First-principles data

compound & symmetry & system & functional & result \\
\hline
Sr4Cu3Zn & R3m & - & DFT (r2SCAN) & density 3.93 g/cm³; cohesive energy 2.65 eV/atom \\
indium bismuthide & No. 129 & - & phonons alone in PBEsol, at 300 K & mean free path of electrons at 300 K 11.1 nm \\
MgBe2Cl6 & No. 12 & - & r²SCAN, of the electrons alone, at long wavelengths & birefringence 0.028; refractive index 1.676 \\
cadmium thiocyanate & No. 12 & - & r²SCAN+D4 & density 2.85 g/cm³; energy above competing phases 292 meV/atom \\
Ba2Au3Zn & No. 187 & - & DFT-PBE & formation energy -0.66 eV/atom \\
Sc2IrAu & No. 225 & - & PBEsol with the coupling to phonons & Sommerfeld coefficient γ 7.72 mJ/(mol K²) \\
CsLuS2 & No. 164 & - & DFT (r2SCAN) & net magnetic moment 0.00 μB/atom \\
LiLuZnN2 & No. 156 & - & DFT (r2SCAN) & formation energy -1.03 eV/atom \\
As2Te2Se & R-3m & temperature: 600, doping: 20 & a relaxation time of 10 fs in r²SCAN & peak power factor with electrons at 600 K for 10 fs 141.2 μW/(cm K²); peak power factor with holes at 600 K for 10 fs 74.3 μW/(cm K²) \\
AgZnGaS3 & Cm & - & r²SCAN with independent particles and r²SCAN's gap, at long wavelengths & long-wave birefringence by independent particles 0.065; long-wave refractive index by independent particles 2.51 \\
K3Au3As2 & R-3m & - & r²SCAN+rVV10 & lowest optical vibration at Γ 44 cm⁻¹; highest vibration at Γ, with the longitudinal shift 240 cm⁻¹ \\
ringwoodite (magnesium orthosilicate) & - & temperature: 300, bands: hse06, carriers: electrons, doping: 19 & AMSET (r²SCAN's bands fitted to HSE06's, with spin-orbit coupling) & mobility of electrons at 300 K by AMSET 227 cm²/(V s); mobility of electrons at 300 K by AMSET along the second-best axis 227 cm²/(V s); share of polar phonons in the pure crystal's scattering of electrons at 300 K 92 %; rate at which polar phonons scatter electrons in the pure crystal at 300 K 17.6 per ps; mobility with 10¹⁹ electrons per cm³ at 300 K by AMSET 95 cm²/(V s); conductivity with 10¹⁹ electrons per cm³ at 300 K by AMSET 152 S/cm \\